TiNb<sub>6</sub>Mo<sub>5</sub> (space group Cmmm, no. 65) by r2SCAN -> plasma frequency 5.37 eV, rms Fermi velocity 4.45 ×10⁵ m/s, resistivity times mean free path 8.52 ×10⁻¹⁶ Ω m², lowest plasma frequency 4.46 eV, highest plasma frequency 6.54 eV, resistivity times mean free path along best axis 6.15 ×10⁻¹⁶ Ω m²
La<sub>6</sub>GeAs<sub>2</sub>S<sub>3</sub> (space group C2/m, no. 12) by r2SCAN+rVV10 -> plasma frequency 3.47 eV, rms Fermi velocity 6.34 ×10⁵ m/s, resistivity times mean free path 27.0 ×10⁻¹⁶ Ω m², lowest plasma frequency 3.34 eV, highest plasma frequency 3.56 eV, resistivity times mean free path along best axis 26.4 ×10⁻¹⁶ Ω m²
MnPd<sub>5</sub>Al (space group P4/mmm, no. 123) by r2SCAN -> plasma frequency 3.83 eV, rms Fermi velocity 4.75 ×10⁵ m/s, resistivity times mean free path 18.3 ×10⁻¹⁶ Ω m², lowest plasma frequency 3.66 eV, highest plasma frequency 3.92 eV, resistivity times mean free path along best axis 17.7 ×10⁻¹⁶ Ω m²
YScGaAl (space group F-43m, no. 216) by r2SCAN -> plasma frequency 3.88 eV, rms Fermi velocity 5.62 ×10⁵ m/s, resistivity times mean free path 20.5 ×10⁻¹⁶ Ω m²
Np2Be4AlSi3 (space group P-4m2) by r2SCAN -> plasma frequency 3.56 eV, rms Fermi velocity 4.94 ×10⁵ m/s, resistivity times mean free path 20.7 ×10⁻¹⁶ Ω m², lowest plasma frequency 2.56 eV, highest plasma frequency 3.97 eV, resistivity times mean free path along best axis 16.9 ×10⁻¹⁶ Ω m²
Sc<sub>2</sub>TaRu<sub>5</sub>Si<sub>2</sub> (space group P4/mbm, no. 127) by r2SCAN -> plasma frequency 2.53 eV, rms Fermi velocity 3.06 ×10⁵ m/s, resistivity times mean free path 25.6 ×10⁻¹⁶ Ω m², lowest plasma frequency 2.09 eV, highest plasma frequency 3.24 eV, resistivity times mean free path along best axis 16.1 ×10⁻¹⁶ Ω m²
LaYSb (space group P4/nmm, no. 129) by r2SCAN+rVV10 -> plasma frequency 2.60 eV, rms Fermi velocity 3.30 ×10⁵ m/s, resistivity times mean free path 26.8 ×10⁻¹⁶ Ω m², lowest plasma frequency 1.52 eV, highest plasma frequency 3.00 eV, resistivity times mean free path along best axis 20.1 ×10⁻¹⁶ Ω m²
Y<sub>2</sub>Ir<sub>2</sub>Zn (space group C2/c, no. 15) by r2SCAN -> plasma frequency 2.38 eV, rms Fermi velocity 3.34 ×10⁵ m/s, resistivity times mean free path 32.8 ×10⁻¹⁶ Ω m², lowest plasma frequency 2.19 eV, highest plasma frequency 2.60 eV, resistivity times mean free path along best axis 26.9 ×10⁻¹⁶ Ω m²
Cu<sub>2</sub>InGe (space group P2<sub>1</sub>/m, no. 11) by r2SCAN -> plasma frequency 6.88 eV, rms Fermi velocity 9.89 ×10⁵ m/s, resistivity times mean free path 10.9 ×10⁻¹⁶ Ω m², lowest plasma frequency 6.35 eV, highest plasma frequency 7.54 eV, resistivity times mean free path along best axis 9.20 ×10⁻¹⁶ Ω m²
V<sub>3</sub>Ru<sub>3</sub>Si<sub>2</sub> (space group R3m, no. 160) by r2SCAN -> plasma frequency 1.98 eV, rms Fermi velocity 2.07 ×10⁵ m/s, resistivity times mean free path 30.2 ×10⁻¹⁶ Ω m², lowest plasma frequency 1.92 eV, highest plasma frequency 2.01 eV, resistivity times mean free path along best axis 29.3 ×10⁻¹⁶ Ω m²
ZrCo<sub>2</sub>RuB (space group P4/mmm, no. 123) by r2SCAN -> plasma frequency 2.65 eV, rms Fermi velocity 2.92 ×10⁵ m/s, resistivity times mean free path 21.8 ×10⁻¹⁶ Ω m², lowest plasma frequency 2.24 eV, highest plasma frequency 2.83 eV, resistivity times mean free path along best axis 19.3 ×10⁻¹⁶ Ω m²
TiPdSi (space group Pnma, no. 62) by r2SCAN -> plasma frequency 1.04 eV, rms Fermi velocity 2.26 ×10⁵ m/s, resistivity times mean free path 107 ×10⁻¹⁶ Ω m², lowest plasma frequency 0.95 eV, highest plasma frequency 1.17 eV, resistivity times mean free path along best axis 88.9 ×10⁻¹⁶ Ω m²
Zr<sub>5</sub>TaFe<sub>4</sub> (space group P4/mmm, no. 123) by r2SCAN -> plasma frequency 3.32 eV, rms Fermi velocity 3.24 ×10⁵ m/s, resistivity times mean free path 16.5 ×10⁻¹⁶ Ω m², lowest plasma frequency 1.57 eV, highest plasma frequency 3.91 eV, resistivity times mean free path along best axis 12.1 ×10⁻¹⁶ Ω m²
K<sub>6</sub>O<sub>3</sub>Cl (space group P2<sub>1</sub>/m, no. 11) by r2SCAN+rVV10 -> plasma frequency 0.36 eV, rms Fermi velocity 0.42 ×10⁵ m/s, resistivity times mean free path 173 ×10⁻¹⁶ Ω m², lowest plasma frequency 0.17 eV, highest plasma frequency 0.54 eV, resistivity times mean free path along best axis 80.5 ×10⁻¹⁶ Ω m²
La<sub>4</sub>RuZn (space group C2/c, no. 15) by r2SCAN -> plasma frequency 1.90 eV, rms Fermi velocity 2.00 ×10⁵ m/s, resistivity times mean free path 29.5 ×10⁻¹⁶ Ω m², lowest plasma frequency 1.72 eV, highest plasma frequency 2.10 eV, resistivity times mean free path along best axis 24.0 ×10⁻¹⁶ Ω m²
BaSrTi<sub>2</sub>OSe<sub>2</sub>F<sub>2</sub> (space group I4mm, no. 107) by r2SCAN -> plasma frequency 1.58 eV, rms Fermi velocity 3.12 ×10⁵ m/s, resistivity times mean free path 65.4 ×10⁻¹⁶ Ω m², lowest plasma frequency 0.14 eV, highest plasma frequency 1.93 eV, resistivity times mean free path along best axis 43.8 ×10⁻¹⁶ Ω m²